{"compound": "low-density amorphous InGaZnO₄ (5.53 g/cm³)", "system": "Ga atom (neighbours O at 1.81, 1.84, 1.86 and 1.87 Å; nearest metal Zn at 2.88 Å), no defects, quench #4", "method": "HSE06 ΔSCF on r²SCAN geometries", "remark": "not checked against measurements; a learned potential made the glass", "XPS chemical shift ΔE_b of the Ga 2p level relative to its mean in the defect-free film [eV]": -0.35}